Computed values

- gaseous CH3CF3, name: 1,1,1-trifluoroethane: B2GP-PLYP-D3(BJ)//ωB97X-D3(BJ) IP_vert 13.82 eV, first adiabatic ionization energy 12.31 eV
- gaseous Zn(acac)2, name: bis(acetylacetonato)zinc: ωB97M-V//ωB97X-D3(BJ) (remark: not checked against measurements) IP_vert 8.43 eV, first adiabatic ionization energy 7.94 eV, adiabatic electron affinity (EA_a) 0.02 eV, anion vertical electron detachment energy (VEDE) 0.37 eV
- gaseous ZnEtBr, name: bromo(ethyl)zinc: PBE0-D3(BJ)//ωB97X-D3(BJ) IP_vert 9.79 eV
- gaseous ZrCl2(OiPr), name: dichloro(isopropoxo)zirconium: ωB97M-V//ωB97X-D3(BJ) (remark: not checked against measurements) IP_vert 7.25 eV, first adiabatic ionization energy 7.01 eV, EA_vert 0.83 eV, adiabatic electron affinity (EA_a) 0.94 eV, anion vertical electron detachment energy (VEDE) 0.99 eV
- gaseous Zr(GeH3)Cl3, name: trichloro(germyl)zirconium: ωB97M-V//ωB97X-D3(BJ) (remark: not checked against measurements) IP_vert 9.56 eV, first adiabatic ionization energy 8.84 eV, EA_vert 1.45 eV, adiabatic electron affinity (EA_a) 1.93 eV, anion vertical electron detachment energy (VEDE) 2.33 eV
- gaseous SiH3(OtBu), name: (tert-butoxy)silane: B2GP-PLYP-D3(BJ)//ωB97X-D3(BJ) (remark: not checked against measurements) IP_vert 10.23 eV, first adiabatic ionization energy 9.49 eV
- gaseous RhCl4, name: rhodium tetrachloride: ωB97M-V//ωB97X-D3(BJ) (remark: not checked against measurements; spin-contaminated) IP_vert 10.42 eV
- gaseous Zn(OH)2, name: dihydroxozinc: CCSD(T)//ωB97X-D3(BJ) (remark: not checked against measurements) IP_vert 11.36 eV, first adiabatic ionization energy 10.98 eV, adiabatic electron affinity (EA_a) 0.17 eV, anion vertical electron detachment energy (VEDE) 1.38 eV
- gaseous AlMe(NMe3), name: methyl(trimethylamine)aluminium: CCSD(T)//ωB97X-D3(BJ) (remark: not checked against measurements) IP_vert 6.40 eV, first adiabatic ionization energy 6.02 eV
- gaseous SiHMe, name: hydrido(methyl)silicon: CCSD(T)//ωB97X-D3(BJ) (remark: not checked against measurements) IP_vert 8.80 eV, first adiabatic ionization energy 8.39 eV, EA_vert 0.62 eV, anion vertical electron detachment energy (VEDE) 0.74 eV
- gaseous Zr(SiMe3)Cl3, name: trichloro(trimethylsilyl)zirconium: ωB97M-V//ωB97X-D3(BJ) (remark: not checked against measurements) IP_vert 8.55 eV, first adiabatic ionization energy 7.90 eV, EA_vert 1.11 eV, adiabatic electron affinity (EA_a) 1.62 eV, anion vertical electron detachment energy (VEDE) 2.04 eV
- gaseous PHF, name: fluorohydridophosphorus: PBE0-D3(BJ)//ωB97X-D3(BJ) (remark: not checked against measurements) IP_vert 9.66 eV, first adiabatic ionization energy 9.53 eV, EA_vert 0.82 eV, adiabatic electron affinity (EA_a) 0.93 eV, anion vertical electron detachment energy (VEDE) 1.05 eV
- gaseous AlCl, name: aluminium monochloride: CCSD(T)//ωB97X-D3(BJ) IP_vert 9.36 eV, first adiabatic ionization energy 9.25 eV
- gaseous Ni(N2), name: (dinitrogen)nickel: PBE0-D3(BJ)//ωB97X-D3(BJ) (remark: not checked against measurements) IP_vert 7.05 eV, first adiabatic ionization energy 6.88 eV
- gaseous Si(NMe2)3(OiPr), name: tris(dimethylamino)(isopropoxy)silane: ωB97M-V//ωB97X-D3(BJ) (remark: not checked against measurements) IP_vert 7.86 eV, first adiabatic ionization energy 7.23 eV
- gaseous Nb(OMe)3, name: trimethoxoniobium: B2GP-PLYP-D3(BJ)//ωB97X-D3(BJ) (remark: not checked against measurements) IP_vert 5.67 eV, first adiabatic ionization energy 5.59 eV